First-principles data

L12 FeNi3 (space group Pm-3m), double counting: fixed, bands: r2scan, kelvin: 600 by r2SCAN+DMFT at 600 K with a fixed double counting, paramagnetic, with an assumed rate for phonons (remark: sensitive to the assumed scattering) => DFT+DMFT thermopower S(600 K) 30 uV/K
MnPdCu₆ (space group Fm3̄m, no. 225), double counting: fixed, bands: r2scan, kelvin: 600 by r2SCAN+DMFT at 600 K with a fixed double counting, paramagnetic, with an assumed rate for phonons (remark: sensitive to the assumed scattering) => DFT+DMFT thermopower S(600 K) 45 uV/K